Formula  Symmetry  System  Theory  Remark  Result
SrCa15(100) surface  P4/mmm, no. 123  top layer SrCa7, then 8 Ca  r2SCAN  -  E_vac − E_F 2.7 eV
SrS3  Aea2  As on S's site, site 4a at 0 0 0.46  DD-RSH-CAM  -  (+/0) level relative to the valence band maximum 0.17 eV; (+/0) level's depth below the conduction band minimum 2.50 eV; (0/−) level relative to the valence band maximum 1.37 eV; (0/−) level's depth below the conduction band minimum 1.30 eV
GaAl3N4  P-43m, no. 215  N_Al defect  r2SCAN with HSE06 band edges  -  PL FWHM (300 K, hole capture, initial charge 0) 0.65 eV
Sr3Mg4In4(121) surface  Immm, no. 71  top layer Mg, then In  r2SCAN  -  isotropic part of the surface stress tensor (positive for tension) 0.2 N/m
Ba2YGaTe5  Cmc21  (010) surface, ending in YTe over Te, from the bulk band edges  HSE06  -  E_vac − E_VBM 5.3 eV
monoclinic ZrO2  -  F_i-Sr_Zr complex  HSE06  Sr_Zr–F_i(-1) can rearrange into a lower defect; the host may rearrange around Sr_Zr–F_i(-1); Sr_Zr–F_i can rearrange into a lower defect  net spin moment at charge -1 0 Bohr magnetons
La3GaO6  Cmc2_1, no. 36  V_O defect, site 8b at 0.16 0.01 0.27  r2SCAN with HSE06 band edges  further charges may be stable  PL FWHM (300 K, hole capture, initial charge +1) 0.56 eV
Sr2RhPdGa4  Amm2  (100) surface, ending in Ga over SrRh  r2SCAN  -  E_vac − E_F 3.8 eV